cubic CaPb3 in Pm-3m, ε_biax = -2% in the (001) plane; DFT (LDA) (remark: doubtful); density of states N(E) averaged over approximately E_F ± 0.2 eV: 0.425 states/eV per atom; mean Fermi velocity ⟨v_F⟩: 5.332 10⁵ m/s
rutile WO2 in P42/mnm, +1% biaxial strain in the (100) plane; DFT (PBEsol); density of states N(E) averaged over approximately E_F ± 0.2 eV: 0.307 states/eV per atom; E_strain: 2.368 meV per atom; mean in-plane normal stress in the tension-positive convention: 3.638 GPa
orthorhombic TaSi2 in Cmcm; hybrid DFT (HSE06); density of states N(E) averaged over approximately E_F ± 0.2 eV: 0.323 states/eV per atom
rhombohedral CoAgCu3 in R3m; vdW-DF-C09; density of states N(E) averaged over approximately E_F ± 0.2 eV: 0.597 states/eV per atom; spin polarization near the Fermi level: -49.25 %; max. atomic spin moment m_s: 1.555 μB
hexagonal Co3Si in P63/mmc, ε_[1-100] = +3%, uniaxial; DFT (r2SCAN); density of states N(E) averaged over approximately E_F ± 0.2 eV: 0.955 states/eV per atom; E_strain: 10.54 meV per atom; uniaxial stress (tension positive): 10.76 GPa
WC-type RuB, ε_[11-20] = +1.6%, uniaxial; OFR2; density of states N(E) averaged over approximately E_F ± 0.2 eV: 0.288 states/eV per atom; mean Fermi velocity ⟨v_F⟩: 6.451 10⁵ m/s; E_strain: 3.476 meV per atom; uniaxial stress (tension positive): 6.921 GPa
Zr2WSi2 in P4/mbm; TM; density of states N(E) averaged over approximately E_F ± 0.2 eV: 0.321 states/eV per atom
Hg4AgAl3 in P4/mmm; hybrid DFT (HSE06); density of states N(E) averaged over approximately E_F ± 0.2 eV: 0.330 states/eV per atom
tetragonal Sc4MoIr3 in I4/mmm; rev-vdW-DF2; density of states N(E) averaged over approximately E_F ± 0.2 eV: 0.995 states/eV per atom
hexagonal Ru9Pt in P-6m2; DFT (PBEsol); density of states N(E) averaged over approximately E_F ± 0.2 eV: 0.857 states/eV per atom
K2BaIrO5 in Immm, +1% biaxial strain in the (001) plane; SG4; density of states N(E) averaged over approximately E_F ± 0.2 eV: 0.755 states/eV per atom; E_strain: 1.916 meV per atom; mean in-plane normal stress in the tension-positive convention: 2.131 GPa
A15 Fe in Pm-3n; r2SCAN-L; density of states N(E) averaged over approximately E_F ± 0.2 eV: 0.874 states/eV per atom; spin polarization near the Fermi level: -36.10 %; max. atomic spin moment m_s: 2.586 μB [experiment: Fe (γ (fcc)): ordered moment = 0.7 μB (for Fe, precipitates in fcc copper, 1.5-4.6 K, neutron diffraction)]
Zr2S3Se in Cm; vdW-DF-C09 (remark: doubtful); density of states N(E) averaged over approximately E_F ± 0.2 eV: 0.471 states/eV per atom
monoclinic Sr2CaGa2As4 in C2/m, ε_biax = -3.6% in the (001) plane; revTPSS; density of states N(E) averaged over approximately E_F ± 0.2 eV: 0.038 states/eV per atom
tetragonal KHg4Bi3 in P4/mmm, ε_biax = -4.5% in the (001) plane; OFR2 (remark: doubtful); density of states N(E) averaged over approximately E_F ± 0.2 eV: 0.481 states/eV per atom
ZnCu4In in F-43m; vdW-DF-cx; density of states N(E) averaged over approximately E_F ± 0.2 eV: 0.411 states/eV per atom
hexagonal CaZnSi in P63/mmc, ε_biax = -0.75% in the (0001) plane; DFT (PBEsol); density of states N(E) averaged over approximately E_F ± 0.2 eV: 0.264 states/eV per atom; E_strain: 1.298 meV per atom; mean in-plane normal stress in the tension-positive convention: -1.157 GPa
CoNiCu in P3m1; rMGGAC (remark: doubtful: the run may have ended in a false, metastable or unconverged electronic or spin state); density of states N(E) averaged over approximately E_F ± 0.2 eV: 0.793 states/eV per atom; mean Fermi velocity ⟨v_F⟩: 3.548 10⁵ m/s; spin polarization near the Fermi level: -64.32 %; max. atomic spin moment m_s: 2.074 μB
hexagonal SnTe2 in P63mc, ε_biax = -3% in the (0001) plane; DFT (LDA) (remark: doubtful: it relaxed to a cell whose proportions differ from the given one's by over 8%); density of states N(E) averaged over approximately E_F ± 0.2 eV: 0.549 states/eV per atom; E_strain: 10.74 meV per atom; mean in-plane normal stress in the tension-positive convention: -1.969 GPa
hexagonal Ag6In2BiSb in P-6m2; revTPSS; density of states N(E) averaged over approximately E_F ± 0.2 eV: 0.397 states/eV per atom
tetragonal Ti3Mo5 in P4/mmm; mBEEF; density of states N(E) averaged over approximately E_F ± 0.2 eV: 1.060 states/eV per atom
hexagonal Ba2AuCuAs2 in P-6m2; DFT (PBEsol); density of states N(E) averaged over approximately E_F ± 0.2 eV: 0.137 states/eV per atom
In2SnN in P63/mmc; optPBE-vdW; density of states N(E) averaged over approximately E_F ± 0.2 eV: 0.469 states/eV per atom
hexagonal NiAuCu3In in P-6m2; hybrid DFT (HSE06); density of states N(E) averaged over approximately E_F ± 0.2 eV: 0.260 states/eV per atom
monoclinic Ti3Al7 in C2/m, ε_biax = -3.6% in the (001) plane; LAK; density of states N(E) averaged over approximately E_F ± 0.2 eV: 0.425 states/eV per atom
Hg2Mn2STe3 in Pmmm; DFT (LDA); density of states N(E) averaged over approximately E_F ± 0.2 eV: 0.399 states/eV per atom; spin polarization near the Fermi level: 23.76 %; max. atomic spin moment m_s: 4.455 μB
cubic Mg3Cu3Sb4 in P-43m; DFT (LDA); density of states N(E) averaged over approximately E_F ± 0.2 eV: 0.386 states/eV per atom
trigonal ordered Ta0.5Nb0.5C in P-3m1, under an applied pressure of 4 GPa; DFT (LDA) (remark: doubtful); density of states N(E) averaged over approximately E_F ± 0.2 eV: 0.481 states/eV per atom
tetragonal W5Ta in P4/mmm; DFT (PBEsol); density of states N(E) averaged over approximately E_F ± 0.2 eV: 0.403 states/eV per atom
MnIr2Ge in Fm-3m, on the lattice of ZnIr2Ge; LDA (VWN); density of states N(E) averaged over approximately E_F ± 0.2 eV: 0.824 states/eV per atom; mean Fermi velocity ⟨v_F⟩: 2.719 10⁵ m/s; spin polarization near the Fermi level: -18.96 %; max. atomic spin moment m_s: 3.528 μB
Ti3MoCo2Si3 in Amm2, +1% biaxial strain in the (001) plane; hybrid DFT (HSE06); density of states N(E) averaged over approximately E_F ± 0.2 eV: 0.372 states/eV per atom; E_strain: 3.044 meV per atom; mean in-plane normal stress in the tension-positive convention: 3.578 GPa
Pd4CuIn in F-43m, on the lattice of Ni4CuIn; hybrid DFT (HSE06); density of states N(E) averaged over approximately E_F ± 0.2 eV: 0.412 states/eV per atom